Compound, Symmetry, Theory, Remark, Result
sodium strontium antimonide (Na4SrSb2), #166, HSE, -, calculated direct gap E_g^dir 1.35 eV; calculated energy gap including spin-orbit interaction 1.20 eV; calculated minimum vertical band gap in the presence of SOC 1.20 eV
SrAg2F6, Cmcm, HSE, -, calculated direct gap E_g^dir 2.98 eV
magnesium iron oxide (Mg4FeO5), #2, r²SCAN+U, -, calculated direct gap E_g^dir 2.43 eV
Gd2Cu2O2TeS, P4mm, HSE, -, calculated direct gap E_g^dir 1.92 eV; calculated energy gap including spin-orbit interaction 1.77 eV
α-HoSF, -, HSE, 4f levels left out, calculated direct gap E_g^dir 2.21 eV
KUH2Cl8, #2, HSE, -, calculated direct gap E_g^dir 3.77 eV
strontium plutonium chloride (SrPuCl4), #15, r²SCAN+U, -, calculated direct gap E_g^dir 0.81 eV; calculated energy gap including spin-orbit interaction 0.56 eV
C16H13F6N5O, #1, HSE, -, calculated direct gap E_g^dir 5.14 eV; calculated energy gap including spin-orbit interaction 4.88 eV
Ni(SO4)2, C2/m, HSE, -, calculated direct gap E_g^dir 1.93 eV
Pb2TcBr8, C2/m, HSE, -, calculated direct gap E_g^dir 2.24 eV
Ce2UAs2N2, #12, HSE, -, calculated direct gap E_g^dir 1.15 eV
ordered CdSnSb1.5P0.5, #5, HSE, -, calculated direct gap E_g^dir 0.35 eV; calculated energy gap including spin-orbit interaction 0.21 eV; calculated minimum vertical band gap in the presence of SOC 0.21 eV
strontium calcium arsenide (SrCa2As2), #164, HSE, -, calculated direct gap E_g^dir 2.43 eV; calculated energy gap including spin-orbit interaction 2.14 eV
C7H16ClNO4, #4, HSE, -, calculated direct gap E_g^dir 7.33 eV; calculated energy gap including spin-orbit interaction 7.25 eV
barium aluminum niobium oxide (BaAlNbO5), #15, r²SCAN, -, calculated direct gap E_g^dir 3.50 eV
francium potassium gold antimonide (FrKAuSb), #11, HSE, -, calculated direct gap E_g^dir 1.17 eV; calculated energy gap including spin-orbit interaction 0.95 eV; calculated minimum vertical band gap in the presence of SOC 1.10 eV